Al4SiTe4 in I-4; GGA-PBE; ρ 3.96 g/cm3; ΔE vs. competing phases -5 meV atom⁻¹; cohesive energy Ec 3.45 eV/atom
Cu2BaLi4 in P4/mmm; r²SCAN; ρ 3.27 g/cm3; ΔE vs. competing phases 103 meV atom⁻¹; cohesive energy Ec 2.22 eV/atom; density of states at the Fermi energy 0.43 per eV per atom
Y3CI4 in C2/m; r²SCAN+rVV10; ρ 5.36 g/cm3; ΔE vs. competing phases 20 meV atom⁻¹; cohesive energy Ec 4.65 eV/atom; density of states at the Fermi energy 0.23 per eV per atom
Ag3Y3Sb4 in I-43d; r²SCAN; ρ 7.31 g/cm3; ΔE vs. competing phases 125 meV atom⁻¹; cohesive energy Ec 3.83 eV/atom
Li2CaO4 in Pnnm; r²SCAN; ρ 2.51 g/cm3; ΔE vs. competing phases 131 meV atom⁻¹; cohesive energy Ec 4.04 eV/atom
WOSCl6 in C2; r²SCAN; ρ 3.07 g/cm3; ΔE vs. competing phases 44 meV atom⁻¹; cohesive energy Ec 3.37 eV/atom
SnCs2P2O7 in P4bm; r²SCAN+rVV10; ρ 4.23 g/cm3; ΔE vs. competing phases 5 meV atom⁻¹; cohesive energy Ec 5.01 eV/atom
PtTe2 in P-3m1; optB86b-vdW; ρ 9.96 g/cm3; ΔE vs. competing phases -73 meV atom⁻¹; density of states at the Fermi energy 0.46 per eV per atom; vs measured: density 10.16 g/cm³ (moncheite)